Simulation summary

Q: What does rev-vdW-DF2 give for a single Mo_Si defect 0.6 Å beneath the Si-terminated (111) surface of C54-TiSi2 (crystal axes a, b, c in order of increasing length) (remark: the clean surface is partly reconstructed)?
A: The Mo height above the topmost atoms of the clean surface is -1.27 angstrom, the Δr(Mo) relative to the lattice site is 0.66 angstrom, the d_min(Mo–Si) is 2.46 angstrom, the d_min(Mo–Ti) is 2.55 angstrom, the net Bader charge of Mo is -0.48 e and the maximum displacement of the host atoms is 0.26 angstrom.

Q: What does r²SCAN-D4//ωB97X-D3(BJ) give for the electron-induced heterolytic cleavage SnBr3I → SnBr3⁺ + I⁻ in the gas phase (remark: not checked against measurements)?
A: The 0 K thermochemical limit for the reaction is 7.58 eV.

Task: estimate the r²SCAN + T-matrix and Boltzmann transport result for Ta_Si in diamond cubic silicon (q = +1, Ta relaxed off-site, no electron–phonon scattering, defect density 1e20 cm⁻³) (remark: this method missed its lab check on dopants that give free carriers).
Answer: lattice contribution to thermal conductivity at 300 K including boundary scattering with Lb = 20 nm 11.3 W m⁻¹ K⁻¹, lattice contribution to thermal conductivity at 300 K including boundary scattering with Lb = 100 nm 18.4 W m⁻¹ K⁻¹ and lattice contribution to thermal conductivity at 300 K including boundary scattering with Lb = 1000 nm 24.6 W m⁻¹ K⁻¹

Task: estimate the r²SCAN result for the hcp Ru(0001) / fcc Rh(111) junction (the lowest in energy of 3 small samples, listed from the bottom up, strained by up to 0.3%, close-packed rows parallel, with about 25% of the atoms exchanged at random between the two interfacial planes) (remark: the mixing is imposed, and needn't be stable).
Answer: minimum interatomic distance d_min between the lower Ru slab and the upper Rh slab 2.63 angstrom